First-principles data

- La2YSb3 (Immm): r²SCAN+rVV10 average Bader volume per La atom 24.0 Å^3, average Bader volume per Y atom 17.7 Å^3, average Bader volume per Sb atom 44.2 Å^3
- Ba(O2)3 (Pbca): DFT-r2SCAN average Bader volume per Ba atom 24.0 Å^3, average Bader volume per O atom 14.1 Å^3
- YbSb2S4 (Pnma): DFT-r2SCAN average Bader volume per Yb atom 15.2 Å^3, average Bader volume per Sb atom 23.7 Å^3, average Bader volume per S atom 26.7 Å^3
- BaEuH2Br2 (P4mm): DFT-r2SCAN average Bader volume per Ba atom 25.6 Å^3, average Bader volume per Eu atom 21.3 Å^3, average Bader volume per H atom 11.5 Å^3, average Bader volume per Br atom 34.6 Å^3
- C15H12N4O2 (P-1): r²SCAN+rVV10 average Bader volume per C atom 10.1 Å^3, average Bader volume per H atom 5.0 Å^3, average Bader volume per O atom 17.6 Å^3, average Bader volume per N atom 18.0 Å^3
- Rb3Sr2BiO6 (C2/m): DFT-r2SCAN average Bader volume per Rb atom 24.4 Å^3, average Bader volume per Sr atom 17.3 Å^3, average Bader volume per Bi atom 13.6 Å^3, average Bader volume per O atom 16.5 Å^3
- C7H5ON (P-1): r²SCAN+rVV10 average Bader volume per C atom 10.5 Å^3, average Bader volume per H atom 5.5 Å^3, average Bader volume per O atom 17.4 Å^3, average Bader volume per N atom 21.6 Å^3
- HfPtGa2 (Cmcm): DFT-r2SCAN average Bader volume per Hf atom 14.5 Å^3, average Bader volume per Pt atom 22.5 Å^3, average Bader volume per Ga atom 14.6 Å^3
- Sr3Al2N4 (Pnna): DFT-r2SCAN average Bader volume per Sr atom 17.8 Å^3, average Bader volume per Al atom 4.0 Å^3, average Bader volume per N atom 19.9 Å^3
- TiCu3Ga (Cmcm): DFT-r2SCAN average Bader volume per Ti atom 10.1 Å^3, average Bader volume per Cu atom 13.4 Å^3, average Bader volume per Ga atom 14.4 Å^3
- Li2CaPaSe4 (I-4m2): DFT-r2SCAN average Bader volume per Li atom 4.3 Å^3, average Bader volume per Ca atom 13.4 Å^3, average Bader volume per Pa atom 21.3 Å^3, average Bader volume per Se atom 37.9 Å^3
- C8H20Cu3N2O14P4 (P-1): r²SCAN+rVV10 average Bader volume per N atom 10.8 Å^3, average Bader volume per H atom 5.2 Å^3, average Bader volume per Cu atom 11.0 Å^3, average Bader volume per C atom 8.5 Å^3, average Bader volume per P atom 3.4 Å^3, average Bader volume per O atom 15.8 Å^3
- Ta2Se3S6 (P-1): r²SCAN+rVV10 average Bader volume per Ta atom 12.0 Å^3, average Bader volume per Se atom 30.6 Å^3, average Bader volume per S atom 27.0 Å^3
- BaAgSe2 (P4/nmm): r²SCAN+rVV10 average Bader volume per Ag atom 19.9 Å^3, average Bader volume per Ba atom 25.8 Å^3, average Bader volume per Se atom 29.6 Å^3
- RbYTe4 (P4/nbm): r²SCAN+rVV10 average Bader volume per Rb atom 29.8 Å^3, average Bader volume per Y atom 16.4 Å^3, average Bader volume per Te atom 41.0 Å^3
- KLiSO4 (Pna21): DFT-r2SCAN average Bader volume per K atom 19.9 Å^3, average Bader volume per Li atom 3.0 Å^3, average Bader volume per S atom 3.5 Å^3, average Bader volume per O atom 17.1 Å^3
- Ca6Rh2N (P21/c): DFT-r2SCAN average Bader volume per Ca atom 16.8 Å^3, average Bader volume per Rh atom 52.7 Å^3, average Bader volume per N atom 19.6 Å^3
- Ca5Si2O8(SO4) (Pnma): DFT-r2SCAN average Bader volume per Ca atom 12.1 Å^3, average Bader volume per Si atom 2.8 Å^3, average Bader volume per S atom 3.5 Å^3, average Bader volume per O atom 16.2 Å^3
- Hf4V2Ga3C3 (C2/c): DFT-r2SCAN average Bader volume per Hf atom 13.2 Å^3, average Bader volume per V atom 10.0 Å^3, average Bader volume per Ga atom 21.0 Å^3, average Bader volume per C atom 12.7 Å^3
- TlCdFe2Cl8 (P1): r²SCAN+U+rVV10 average Bader volume per Tl atom 33.3 Å^3, average Bader volume per Cd atom 15.9 Å^3, average Bader volume per Fe atom 12.4 Å^3, average Bader volume per Cl atom 30.8 Å^3
- MgZr5Ir6 (Immm): DFT-r2SCAN average Bader volume per Mg atom 5.1 Å^3, average Bader volume per Zr atom 12.4 Å^3, average Bader volume per Ir atom 23.3 Å^3
- TlHgAlF6 (Imma): DFT-r2SCAN average Bader volume per Tl atom 30.1 Å^3, average Bader volume per Hg atom 17.7 Å^3, average Bader volume per Al atom 3.0 Å^3, average Bader volume per F atom 13.9 Å^3
- La2NiGaSe5 (Cmc21): DFT-r2SCAN average Bader volume per La atom 21.6 Å^3, average Bader volume per Ni atom 13.5 Å^3, average Bader volume per Ga atom 14.2 Å^3, average Bader volume per Se atom 30.4 Å^3
- UZr2F12 (C2/m): r²SCAN+U average Bader volume per U atom 15.0 Å^3, average Bader volume per Zr atom 9.5 Å^3, average Bader volume per F atom 13.6 Å^3
- ErPtF7 (P21/c): DFT-r2SCAN average Bader volume per Er atom 11.9 Å^3, average Bader volume per Pt atom 12.1 Å^3, average Bader volume per F atom 13.6 Å^3
- Ti10Al3Sb3 (P-62m): DFT-r2SCAN average Bader volume per Ti atom 13.4 Å^3, average Bader volume per Al atom 21.9 Å^3, average Bader volume per Sb atom 28.2 Å^3
- Nb4AlGeC2 (P-6m2): DFT-r2SCAN average Bader volume per Nb atom 13.9 Å^3, average Bader volume per Al atom 18.5 Å^3, average Bader volume per Ge atom 19.2 Å^3, average Bader volume per C atom 11.3 Å^3
- La6RuRhPt2 (R3): DFT-r2SCAN average Bader volume per La atom 28.2 Å^3, average Bader volume per Ru atom 32.7 Å^3, average Bader volume per Rh atom 32.7 Å^3, average Bader volume per Pt atom 34.8 Å^3
- CaRuO3 (P6322): DFT-r2SCAN average Bader volume per Ca atom 12.1 Å^3, average Bader volume per Ru atom 10.9 Å^3, average Bader volume per O atom 14.6 Å^3
- TaV3Ga2 (C2/m): DFT-r2SCAN average Bader volume per Ta atom 17.2 Å^3, average Bader volume per V atom 12.3 Å^3, average Bader volume per Ga atom 16.6 Å^3
- BaPt2O4 (I41/a): DFT-r2SCAN average Bader volume per Ba atom 22.9 Å^3, average Bader volume per Pt atom 16.5 Å^3, average Bader volume per O atom 11.9 Å^3
- Mo2NiPt (Pmmn): DFT-r2SCAN average Bader volume per Mo atom 13.5 Å^3, average Bader volume per Ni atom 11.5 Å^3, average Bader volume per Pt atom 17.9 Å^3